Calculated properties

K5Na3Br8 (space group R-3m)
functional: r2SCAN+rVV10
average partial charge on potassium by Bader partitioning: 0.83 e
average partial charge on sodium by Bader partitioning: 0.88 e
average partial charge on bromine by Bader partitioning: -0.85 e

CaLa₃Au₄ (space group No. 139)
functional: r2SCAN meta-GGA
average partial charge on calcium by Bader partitioning: 1.38 e
average partial charge on lanthanum by Bader partitioning: 1.51 e
average partial charge on gold by Bader partitioning: -1.48 e

Bi2MnTiO6 (space group Pm)
functional: r2SCAN+U
average partial charge on bismuth by Bader partitioning: 1.92 e
average partial charge on manganese by Bader partitioning: 1.53 e
average partial charge on titanium by Bader partitioning: 2.30 e
average partial charge on oxygen by Bader partitioning: -1.28 e

LaPtIn (space group No. 62)
functional: r2SCAN meta-GGA
average partial charge on lanthanum by Bader partitioning: 1.50 e
average partial charge on platinum by Bader partitioning: -1.64 e
average partial charge on indium by Bader partitioning: 0.14 e

Sc4CoNi2Pt (space group R-3m)
functional: r2SCAN meta-GGA
average partial charge on scandium by Bader partitioning: 1.53 e
average partial charge on cobalt by Bader partitioning: -1.39 e
average partial charge on nickel by Bader partitioning: -1.28 e
average partial charge on platinum by Bader partitioning: -2.17 e

RbLiHgBr₄ (space group No. 11)
functional: r2SCAN+rVV10
average partial charge on rubidium by Bader partitioning: 0.86 e
average partial charge on lithium by Bader partitioning: 0.89 e
average partial charge on mercury by Bader partitioning: 0.71 e
average partial charge on bromine by Bader partitioning: -0.62 e

CrNi₁₄Cu (space group No. 123)
functional: r2SCAN meta-GGA
average partial charge on chromium by Bader partitioning: 0.83 e
average partial charge on nickel by Bader partitioning: -0.06 e
average partial charge on copper by Bader partitioning: 0.06 e

CaIn₃ (space group No. 139)
functional: r2SCAN meta-GGA
average partial charge on calcium by Bader partitioning: 1.31 e
average partial charge on indium by Bader partitioning: -0.44 e

CrMn₆Co₅ (space group No. 65)
functional: r2SCAN meta-GGA
average partial charge on chromium by Bader partitioning: 0.31 e
average partial charge on manganese by Bader partitioning: 0.38 e
average partial charge on cobalt by Bader partitioning: -0.52 e

La₂CuTi₃O₁₀ (space group No. 119)
functional: r2SCAN+U
average partial charge on lanthanum by Bader partitioning: 2.17 e
average partial charge on copper by Bader partitioning: 1.25 e
average partial charge on titanium by Bader partitioning: 2.37 e
average partial charge on oxygen by Bader partitioning: -1.27 e

TiTaRh (space group No. 12)
functional: r2SCAN meta-GGA
average partial charge on titanium by Bader partitioning: 1.20 e
average partial charge on tantalum by Bader partitioning: 0.23 e
average partial charge on rhodium by Bader partitioning: -1.43 e

EuPdSi₃ (space group No. 107)
functional: r2SCAN meta-GGA
average partial charge on europium by Bader partitioning: 1.37 e
average partial charge on palladium by Bader partitioning: -1.20 e
average partial charge on silicon by Bader partitioning: -0.06 e

Mn₂As (space group No. 6)
functional: r2SCAN meta-GGA
average partial charge on manganese by Bader partitioning: 0.66 e
average partial charge on arsenic by Bader partitioning: -1.31 e

AcTeF (space group No. 187)
functional: r2SCAN+rVV10
average partial charge on actinium by Bader partitioning: 2.13 e
average partial charge on tellurium by Bader partitioning: -1.26 e
average partial charge on fluorine by Bader partitioning: -0.87 e

PrYbSe3 (space group Cmcm)
functional: r2SCAN+rVV10
average partial charge on praseodymium by Bader partitioning: 1.88 e
average partial charge on ytterbium by Bader partitioning: 1.74 e
average partial charge on selenium by Bader partitioning: -1.21 e

AgAl₅Te₈ (space group No. 5)
functional: r2SCAN+rVV10
average partial charge on silver by Bader partitioning: 0.11 e
average partial charge on aluminum by Bader partitioning: 1.97 e
average partial charge on tellurium by Bader partitioning: -1.24 e